Computed values

HSE06 predicts that Ti<sub>2</sub>CdO<sub>5</sub> in Cmcm, #63 has a volume of 15 Å³/atom.
r²SCAN gives K<sub>4</sub>Sr<sub>4</sub>AsPBi<sub>2</sub> in I4mm, #107 (remark: without LO-TO splitting) a top optical phonon of 191 cm-1.
PBEsol predicts that Ca<sub>4</sub>SeSF<sub>4</sub> in C2/m, #12 has a bulk modulus of 68 GPa.
HSE06 predicts that Mg6SnS8 in Fm-3m (remark: doubtful: it includes the strain energy of another functional's geometry) has an energy of formation of -1.3 eV/atom.